crystal	space group	system	method	result	observed
Cs₂InBiI₆	#148	-	revM06	calculated smallest valence-to-conduction band gap at the same k-point 2.459 eV	-
Hf₃MoAl₂	#164	-	MACE-MPA-0 (machine-learned potential)	c44 63.02 GPa; ν (Hill average) 0.308; longitudinal wave speed cL in a polycrystal 4.913 km s⁻¹; transverse elastic wave velocity in the polycrystal 2.588 km s⁻¹; θD from the mean sound velocity 326.8 K	-
Ti₂AlCu	#123	lattice fixed to that of Ti₂AlAg	optB86b-vdW+SOC	average DOS within approximately ±0.2 eV of the Fermi level 1.290 states/eV per atom; highest spin moment of any atom 0.002 μ_B	-
La₂Rh₃Ge	#166	-	HSE06 hybrid DFT	calculated band gap 0.00 eV	-
rhombohedral LaGaO3	R-3c	+1.2% uniaxial strain along [1-100]	r2SCAN meta-GGA	total (electronic + ionic) dielectric constant 31.0	unstrained LaGaO3 (orthorhombic, Pnma): static permittivity = 25 (at 1 MHz)
Mn₃Co	#221	-	MEAM (force field)	bulk modulus B0 156 GPa	-
In4P3As	P-43m	-	DFT (PBEsol)	volume 26.1 Å^3/atom	-
BaCa₂SeO₆	#148	biaxially strained by +2% in the (0001) plane	DFT (PBEsol)	E(ε) − E(0) 7.463 meV per atom; average in-plane stress (tensile positive) 4.371 GPa	-